hexagonal tungsten disulfide in P6<sub>3</sub>/mmc, at 3 GPa
functional: PBE+D3(BJ)
frequency of the lowest Γ-point optical mode (negative values denote imaginary frequencies): 38.20 cm^-1
mean clamped-ion dielectric constant: 12.28
experiment: WS2 (3R, R3m) at ambient pressure: electronic permittivity = 19 (in the basal plane, 298 K, derived from reflectance at 0.83 um)

orthorhombic tin monosulfide in Pnma, biaxially strained by +1.2% in the (100) plane
functional: DFT-LDA
frequency of the lowest Γ-point optical mode (negative values denote imaginary frequencies): 46.08 cm^-1